Calculated properties

AM05 predicts that Ta2TiMo5 [Fmmm, no. 69] has a density of states within about 0.4 eV of the Fermi level of 0.781 states/eV per atom. GGA-PBEsol predicts that a (100)-oriented film of PtPdZn4 (thickness: approx. 8 Å, indexing: ordered cell, substitution: Ag for outermost Zn) has a work function of 4.4 eV. r²SCAN+D3(BJ) predicts that a Ti atom occupying a Nb lattice site in NbVO5 [C2/m, no. 12] (on 1 of 6 sublattice sites) has a mean distance from the doped site to its 6 nearest neighbours of 1.978 Å and a change in volume per atom of -0.099 %. r²SCAN gives HfV3C4 [R-3m, no. 166] a lattice constant a of 3.030 Å and a lattice constant c of 29.46 Å. HSE06 predicts that MgRh2Si [Fm-3m, no. 225] has a density of states within about 0.4 eV of the Fermi level of 0.218 states/eV per atom. r²SCAN+rVV10 predicts that ordered Ba0.5Sr0.125Ca0.375Te [R-3m, no. 166] (remark: doubtful: it includes the strain energy of another functional's geometry) has an energy of mixing from BaSrTe2 and BaCaTe2 in the R-3m structure of 3.919 meV/atom. PET-MAD-S 1.6 (machine-learned potential) predicts that the Cs2Ga3 (1 0 1) surface [I4/mmm, no. 139] (thickness t = 11.6 Å) has a surface energy of 0.2 J/m². BEEF-vdW predicts that the (10-10) surface of Ca2MgAg3 [P-3m1] (4.3 Å film) (remark: doubtful) has a work function of 3.2 eV. HSE06 gives a B atom occupying a Si lattice site in CuInSiSe4 [I-4, no. 82] (on 1 of 5 sublattice sites) a substitution energy of 2.2 eV. r²SCAN gives Ca2ScMoO6 [C2/m, no. 12] a lattice constant a of 9.523 Å, a lattice constant b of 5.608 Å and a lattice constant c of 5.571 Å. PET-OMAD-S (machine-learned potential) predicts that Pd2Au5AgHg [Cm, no. 8] has a transverse speed of sound in a polycrystal of 1.372 km/s and an elastic Debye temperature of 181.3 K. r²SCAN gives the MoZn3 (1 1 1) surface [Pm-3m, no. 221] (thickness t = 6.6 Å) a mean distance to the nearest neighbour of 2.626 Å, a distance between the film's outermost nuclei of 4.607 Å and a shortest distance between two atoms of 2.578 Å.